Simulation summary

Within r²SCAN, Cu5ScS4 in Immm is found to have a density of 5.17 g/cm³.

Na2UPuN4 in P2/m was studied in r²SCAN, where its energy above hull equals 0.0 meV/atom, its cohesive energy equals 4.92 eV/atom and its density equals 8.15 g/cm³.

Within r2SCAN+rVV10, C18H12F4 in P-1 is found to have an electrons per atom (filled shells, C 2p) of 2.7, a band centre from the valence band top (filled shells, C 2p) of -5.74 eV, an electrons per atom (filled shells, H 1s) of 0.7, a band centre from the valence band top (filled shells, H 1s) of -6.66 eV, an electrons per atom (filled shells, F 2p) of 5.1 and a band centre from the valence band top (filled shells, F 2p) of -7.02 eV.

Rh3PdGa2 in Pmc2_1 was studied in r²SCAN, where its absorption of a small sphere in water (400 to 700 nm) equals 15 μm²/μm³ and its absorption of a small sphere in water (700 to 1350 nm) equals 3.4 μm²/μm³.